Simulation summary

low quartz (silica), C replacing O neighboring F replacing O, μ_tot(q = 0) = 1 μB, μ_tot(q = -1) = 0 μB by DD-r²SCAN => E(0/-) - E_VBM 6.34 eV, E_CBM - E(0/-) 4.24 eV
Ge(110), with one H on each top Ge atom, etch step (*Ge)(*GeH)2Ge• + Cl2(g) → (*Ge)(*GeH)2GeCl + Cl(g) (the dangling bond taking Cl from Cl2), 1.36 nm² cell by rev-vdW-DF2//r²SCAN+rVV10 (remark: not checked against measurements; without the halogen atom's spin-orbit coupling) => energy change on adsorption of the intact reactant (negative if bound) -0.30 eV
first transition state in the aqueous oxidation of the Si-H bond of SiF3-H by peracetic acid with HF, 3 further explicit waters, etchant at 1 mol/L, its parts already together, multistep oxidation; at this point: Si-O forms and 3 H transfers by B3LYP-D4/C-PCM => Si–H distance to the leaving group 1.458 Å, imaginary frequency magnitude 135 cm-1, bond-forming Si–O distance 2.051 Å, attack angle relative to the bond to the leaving group 85 deg
the aqueous conversion of [Fe(C5H8NO4)(OH)(H2O)3]⁺ (octahedral, sextet, ligand bound by 1 amine N and 1 carboxyl O, protonated at carboxyl O) to [Fe(C5H8NO4)(OH)(H2O)3]⁺ (octahedral, sextet, ligand bound by 2 carboxyl O, protonated at amine N), ligand, in any protonation state: L-glutamate by ωB97M-V/SMD//B3LYP-D4 with no outer waters (remark: not checked against measurements) => standard Gibbs energy change (ΔG°, 25 °C) 2.1 kJ mol⁻¹
Si0.5Ge0.5(100):OH,H with OH bonded to each dimer Si and H to each dimer Ge, on alternate sides of the row, reaction O-H* + Si2Cl6 → O-Si(SiCl3)Cl2* + HCl (first ligand exchange; SiCl3 = trichlorosilyl), 1.22 nm² slab cell by transition-state theory on HSE06-D3(BJ)//r²SCAN+rVV10 (remark: r2SCAN+rVV10 missed its lab check on barriers; one random arrangement of the alloy) => log10 r (r in s⁻¹ per free site), from the gas phase at 1 Torr and 100 °C 0.9, log10 r (r in s⁻¹ per free site), from the gas phase at 1 Torr and 200 °C 0.5, log10 r (r in s⁻¹ per free site), from the gas phase at 1 Torr and 300 °C 0.3, log10 r (r in s⁻¹ per free site), from the gas phase at 1 Torr and 400 °C 0.1, log10 k_ads→TS (k in s⁻¹) at 100 °C 5.1, log10 k_ads→TS (k in s⁻¹) at 200 °C 6.5
H-transfer step from adsorbed CF3CHO to the Ir(100) surface, CF3CHO* → CF3CO* + H* by harmonic transition-state theory on optB88-vdW//rev-vdW-DF2 (remark: the same calculation in rev-vdW-DF2 missed its lab check on barriers; no saddle was found on the path) => log10 of the reverse rate constant in s⁻¹ at 300 °C, per site at unit coverages 5.0, log10 of the fraction of gas-phase collisions with the surface that lead to reaction at 300 °C 0.0
GaAl3P4 (P-43m), Cd on Al's site, an ordered alloy by DD-RSH-CAM (remark: not converged with the cell's size; this method missed its lab check) => E(0/-) - E_VBM 0.33 eV, E_CBM - E(0/-) 2.13 eV
vitreous InGaZnO4, reaction Ga-O + HCl → Ga-Cl + H-O of one molecule with one Ga-O bond, at one 1.87 Å bond between the attacked Ga (bonded to 5 O) and the leaving O (bonded to 2 Ga and 1 Zn, at 115° and 123° to the bond), selected for its low transition state by PBE0-D3(BJ) on r²SCAN+rVV10 geometries (remark: a learned potential made the glass) => calculated zone-center band gap of the bare supercell before adding the molecule 3.34 eV
single N adatom on a freestanding 1T-ZrS2 monolayer by r²SCAN+rVV10 (remark: a further charge may be stable) => ground-state charge for electron chemical potential at midgap 0.00 e
amorphous-phase Ga2O3, O atom (bonded to 3 Ga; 3.29 Å from the defect) at interstitial H (charge +1; as a hydroxyl; nearest metals Ga at 2.4 Å, Ga at 2.4 Å, Ga at 2.6 Å, Ga at 2.7 Å and Ga at 3.4 Å) by LAK on r²SCAN geometries (remark: such values missed their lab check; a learned potential made the glass) => oxygen-17 quadrupolar coupling C_Q 3.12 MHz
Ti on the Al site at the Σ11 (113)[1-10] symmetric tilt GB in L1_2 Al3Sc, segregant areal density 0.9 nm^-2 by GGA-PBEsol (remark: not checked against measurements) => segregation energy at the most favourable site relative to the corresponding bulk Al3Sc site, negative if bound -0.22 eV
vacuum-separated ZrO2 (100) slab containing 6 cation planes and constructed from the non-centrosymmetric orthorhombic structure (space group Pca2_1), polar axis c, 1×2 cell, bare, doped with 1 La for Zr and 1 F for O per 51 Å² cell, dopants in the middle layers by r²SCAN+rVV10 (remark: not checked against measurements) => closest La···F contact distance 2.31 Å, average change in the vectors between bonded atoms far from any dopant 0.04 Å
alpha-Al2O3 (R-3c), Zn on Al's site next to Zn on Al's site, charge 0, spin 1, about Ci symmetry, nucleus: Zn with 6 O at 1.91 to 2.16 Å, part of the defect, 1.98 Å from the atom with the most spin, mean of 2 alike by PBEsol on HSE06 geometries (remark: HSE06, which gave the structure, may spread the hole too far) => net spin within the atom's Voronoi cell 0.122 electrons
ordered Hf0.5Zr0.5O2 (No. 7), Mg replacing Hf neighboring H at an interstitial site, spin-polarized, total moment 1 μB at charge state 0 and 0 μB at charge state -1, not the lowest-energy structure but a metastable one at charge state 0 by r²SCAN (remark: one charge is never the lowest (negative U); the host also self-traps holes; such energies were too low in their lab check) => vertical photoionization energy for hole emission from charge state 0 1.56 eV
oxidation of the Si–Si bond in the silicon cluster model Si(OH)3–SiF3 by aqueous peracetic acid, stepwise oxidation mechanism, 3 additional explicit waters, etchant concentration 1 mol/L by ωB97M-V/SMD//B3LYP-D4 (remark: this method missed its lab check) => Gibbs free energy barrier at 25 °C (largest rise from the reactants or any preceding minimum) 31.6 kJ mol⁻¹, common logarithm of the transition-state theory (TST) rate per bond per second in 1 molar etchant at 25 °C 7.3, log10 of the dilute-limit bimolecular TST rate constant per bond in M⁻¹ s⁻¹ at 25 °C 7.3
boron nitride, N recoil, hexagonal BN structure, atom with 3 B neighbours, 192 atoms at 0 K, lattice from r2SCAN+rVV10, recoil direction [0 -1 1 0.32] (63° from a bond), passing 1.2 Å from the B atom 2.6 Å along the path, one run with a 24.8 eV recoil by r²SCAN molecular dynamics => PKA displacement magnitude Δr(t = 2.43 fs) 0.44 Å, PKA displacement magnitude Δr(t = 3.67 fs) 0.65 Å, PKA displacement magnitude Δr(t = 5.63 fs) 0.95 Å, PKA displacement magnitude Δr(t = 7.78 fs) 1.24 Å, PKA displacement magnitude Δr(t = 12.04 fs) 1.69 Å, PKA displacement magnitude Δr(t = 17.4 fs) 2.14 Å
monoclinic HfO2 (P21/c), Os on Hf's site, charge 0, spin 1, about C1 symmetry, nucleus: O with 1 Os at 2.01 Å and 2 Hf at 2.11 to 2.16 Å, 2.01 Å from the atom with the most spin by HSE => isotropic ¹⁷O hyperfine constant A_iso -1.92 MHz, electron–nuclear dipolar coupling constant T for ¹⁷O (A∥ = A_iso + 2T) -6.28 MHz, ¹⁷O NQCC -4.66 MHz, asymmetry parameter η 0.05, net spin within the atom's Voronoi cell 0.087 electrons, PAW-sphere s spin population of the atom 0.001 electrons
aluminum nitride, B replacing Al neighboring Y replacing Al, charge +1, spin 1/2, about Cs symmetry, nucleus: Al with 4 N at 1.85 to 1.91 Å, 1.91 Å from the atom with the most spin, mean of 2 alike by DD-PBE0 on HSE06 geometries (remark: the isotropic part lacks core polarization) => ²⁷Al Fermi contact coupling A_iso -25.6 MHz, ²⁷Al dipolar hyperfine coupling b (A∥ = a_iso + 2b) 1.47 MHz
molybdenum (No. 229), (100) cleavage through a layer of interstitial He, 2.52 He atoms/nm² (1 per 4 primitive surface cells), charge-neutral supercell, cleaved between atomic layers 1.58 Å apart by RPBE on rescaled r²SCAN geometries (remark: not checked against measurements; may be of another magnetic state) => E_seg per He atom (bulk → relaxed cleavage surface, negative values weaken cohesion) -5.49 eV, relaxed (W_sep − W_sep,pure)/W_sep,pure -36.6 %, relaxed work of separation W_sep (both surfaces combined) 3.77 J m⁻²
diffusion of the pair of substitutional Mg and a vacancy on Al sites along the coincidence interface of Al3Sc(111) with O-terminated α-quartz SiO2(0001), lattices matched 3:4 by surface cells, in-plane rotation 30°, SiO2 lattice strained to fit by 1.7% and 1.7% by RPBE (remark: the same calculation in r2SCAN missed its lab check; an idealized interface; a lower structure may exist) => energy of the defect at the boundary minus that of the same defect in bulk Al3Sc -2.86 eV
Al1 Sc1 (No. 221), solute Fe atoms, chemical-potential range limited by precipitation of the pure elements or by vacancies forming spontaneously, without other compounds as competing phases by RPBE on r²SCAN geometries (remark: the same calculation in r2SCAN missed its lab check; this route is in doubt) => equilibrium activation energy Q for diffusion via Al vacancies in the Sc-rich limit, measured from its lowest-energy site 2.82 eV, Al-rich equilibrium activation enthalpy of diffusion via V_Al, with its most stable site as the zero of energy 3.78 eV
non-crystalline In-Zn oxide of metal composition In:Zn = 1:3, O atom (bonded to 1 In and 3 Zn; 2.81 Å from the defect) at an O vacancy holding one H (charge -1; as H on metal; the missing O was bonded to 2 In and 2 Zn; nearest metals Zn at 1.9 Å, In at 1.9 Å, Zn at 2.1 Å, In at 2.4 Å and Zn at 2.7 Å) by HSE06 on r²SCAN geometries (remark: such values missed their lab check; a learned potential made the glass; it may ionize in a larger cell; metals trap two of the electrons, and in HSE06 such forms are almost never as stable as charge +1) => oxygen-17 quadrupolar coupling C_Q 3.04 MHz
bare Ta(110), Al atom (in CH3Al; bonded to C, and to 4 Ta of the surface) of the adsorbed product of the step AlMe2* → AlMe* + Me* (earlier: AlMe3 monomer dissociates at its bond to Me), coverage 0.81 per nm² by PBEsol ΔSCF on r²SCAN+rVV10 geometries (remark: not checked against measurements; the product may have lower forms) => core-level Al 2p3/2 binding-energy shift (relative to Al bonded to 3 C in gaseous AlMe3, after adding the adsorbate-free surface's work function) -2.35 eV
added oxygen atom in amorphous Cu50Ta50, in one cell, at the highest saddle of the easiest endless path, with nearby atoms Ta 1.98, Cu 2.02, Ta 2.06, Ta 2.18, Ta 2.46 Å away, without zero-point energy by r²SCAN (remark: not checked against measurements; the glass itself settled at a site, which makes this unsure; a most stable site has a host atom moved to another place, and a lower one may have been missed; for H in metallic glasses such barriers are mostly above the measured ones; a learned potential made the glass) => diffusion activation energy 2.24 eV